Simulation summary

Si$_{2}$CN$_{4}$ in Aea2, Pd on the C site (PdC) / HSE06 / nearest-neighbour distance d$_{NN}$ of Pd (neighbour: N), charge -1: 1.76 Å / off-center displacement of Pd (charge state -1): 0.45 Å / nearest-neighbour distance d$_{NN}$ of Pd (neighbour: N), charge -2: 1.80 Å / off-center displacement of Pd (charge state -2): 0.58 Å / nearest-neighbour distance d$_{NN}$ of Pd (neighbour: N), charge -3: 2.03 Å / off-center displacement of Pd (charge state -3): 0.85 Å
monoclinic HfO2 in P21/c, interstitial Fe, net spin 4 μB at charge +2 and 3 μB at charge +1 / DD-r2SCAN (remark: such barriers missed their lab check, and real ones can be far lower) / classical e⁻ capture barrier (CCD curve crossing, q$_{initial}$ = +2): 0.69 eV / non-radiative electron-capture barrier by Marcus theory, starting from charge state +2: 0.60 eV